Calculated properties

At the transition-state theory on rev-vdW-DF2//r²SCAN+rVV10 level, the reaction O-H* + Hf(MeCp)2Me2 → O-Hf(MeCp)2Me* + CH4 (Hf(MeCp)2Me2 = dimethylbis(methylcyclopentadienyl)hafnium) on amorphous TiO2 with 4.1 OH/nm² (in-plane cell area 1.46 nm², pressure of the gas 10 Pa) (remark: this method missed its lab check on sticking probabilities; one patch of a glass that a learned potential made) shows an Arrhenius activation energy at 250 °C, relative to the adsorbed state of 0.20 eV, a log10 k_fwd (k_fwd in s⁻¹, adsorbed reactant) at 250 °C of 9.9, a log10 of the back-reaction rate constant in s⁻¹ at 250 °C of -9.5 and a log10 of the reactive sticking coefficient at 250 °C of -0.1.